[LDA] (100)-oriented Sc2Si3 surface (Fdd2), film thickness 6.7 Å (remark: doubtful: it includes the strain energy of another functional's geometry): surface energy = 1.40 J/m2
[r²SCAN] AgCd2GaSe4 (Cm), (010) surface, 8.4 Å film: surface energy = 0.26 J/m2
[r²SCAN] Pd2SnP (Pnma), (001) surface, 13.6 Å film: surface energy = 1.32 J/m2
[MACE-MPA-0 (machine-learned potential)] (100)-oriented ErSF surface (P4/nmm), film thickness 3.7 Å (remark: not the ground state): surface energy = 0.40 J/m2
[HSE12] (110)-oriented Zr5In3 surface (Fmmm), film thickness 12.7 Å (remark: doubtful: it includes the strain energy of another functional's geometry): surface energy = 1.51 J/m2
[MACE-MPA-0 (machine-learned potential)] (001)-oriented Au8Cu surface (I4/mmm), film thickness 3.9 Å: surface energy = 0.92 J/m2
[GGA-PBEsol] (010)-oriented RuIrCo3 surface (Imm2), film thickness 7.1 Å: surface energy = 3.14 J/m2
[SG4] (101)-oriented Sc5PdGa4 surface (P4/mmm), film thickness 13.0 Å (remark: doubtful: it includes the strain energy of another functional's geometry): surface energy = 1.66 J/m2